## silver zinc antimonide Ag₆ZnSb in P1̄
DFT-r2SCAN results
absorptive part of the interband relative permittivity at 0.5 eV: 59
absorptive part of the interband relative permittivity at 0.75 eV: 44
absorptive part of the interband relative permittivity at 1 eV: 42
absorptive part of the interband relative permittivity at 1.25 eV: 36
absorptive part of the interband relative permittivity at 1.5 eV: 31
absorptive part of the interband relative permittivity at 2 eV: 20

## calcium zinc aluminum silicide CaZn₂AlSi in Imm2
DFT-r2SCAN results
absorptive part of the interband relative permittivity at 0.5 eV: 23
absorptive part of the interband relative permittivity at 0.75 eV: 18
absorptive part of the interband relative permittivity at 1 eV: 8.9
absorptive part of the interband relative permittivity at 1.25 eV: 14
absorptive part of the interband relative permittivity at 1.5 eV: 12
absorptive part of the interband relative permittivity at 2 eV: 19

## SrRhSi2 in R-3m
DFT-r2SCAN results
absorptive part of the interband relative permittivity at 3 eV: 5.4
absorptive part of the interband relative permittivity at 5 eV: 5.7

## zirconium titanium nitride ZrTi₄N₆ in Cmcm
DFT-r2SCAN results
absorptive part of the interband relative permittivity at 3 eV: 8.6
absorptive part of the interband relative permittivity at 5 eV: 9.4

## Hg₄Te₂SeS in I4̄2m
r²SCAN+rVV10 results
absorptive part of the interband relative permittivity at 3 eV: 7.6
absorptive part of the interband relative permittivity at 5 eV: 9.6

## Pd-Ga compound PdGa₆ in Cmcm
DFT-r2SCAN results
absorptive part of the interband relative permittivity at 0.5 eV: 124
absorptive part of the interband relative permittivity at 0.75 eV: 87
absorptive part of the interband relative permittivity at 1 eV: 85
absorptive part of the interband relative permittivity at 1.25 eV: 64
absorptive part of the interband relative permittivity at 1.5 eV: 50
absorptive part of the interband relative permittivity at 2 eV: 30

## Ba-La-Pd compound BaLaPd₁₀ in Pmmm
DFT-r2SCAN results
absorptive part of the interband relative permittivity at 0.5 eV: 42
absorptive part of the interband relative permittivity at 0.75 eV: 31
absorptive part of the interband relative permittivity at 1 eV: 28
absorptive part of the interband relative permittivity at 1.25 eV: 33
absorptive part of the interband relative permittivity at 1.5 eV: 29
absorptive part of the interband relative permittivity at 2 eV: 20

## Ca-Y-Zn compound Ca₄YZn₅ in P4/mmm
DFT-r2SCAN results
absorptive part of the interband relative permittivity at 3 eV: 7.5
absorptive part of the interband relative permittivity at 5 eV: 4.2

## Ba-Sr-Ga-Al compound BaSr₂Ga₂Al₃ in P6₃/mmc
DFT-r2SCAN results
absorptive part of the interband relative permittivity at 3 eV: 13
absorptive part of the interband relative permittivity at 5 eV: 5.8

## LaSb2O6 in P-31m
DFT-r2SCAN results
absorptive part of the interband relative permittivity at 3 eV: 1.8
absorptive part of the interband relative permittivity at 5 eV: 1.6

## Hf-Zr compound HfZr₂ in Pnma
DFT-r2SCAN results
absorptive part of the interband relative permittivity at 0.5 eV: 29
absorptive part of the interband relative permittivity at 0.75 eV: 52
absorptive part of the interband relative permittivity at 1 eV: 42
absorptive part of the interband relative permittivity at 1.25 eV: 33
absorptive part of the interband relative permittivity at 1.5 eV: 36
absorptive part of the interband relative permittivity at 2 eV: 28

## Y-Sc-Mg-Zn compound YScMg₄Zn₂ in P4̄m2
DFT-r2SCAN results
absorptive part of the interband relative permittivity at 0.5 eV: 9.6
absorptive part of the interband relative permittivity at 0.75 eV: 15
absorptive part of the interband relative permittivity at 1 eV: 28
absorptive part of the interband relative permittivity at 1.25 eV: 31
absorptive part of the interband relative permittivity at 1.5 eV: 24
absorptive part of the interband relative permittivity at 2 eV: 18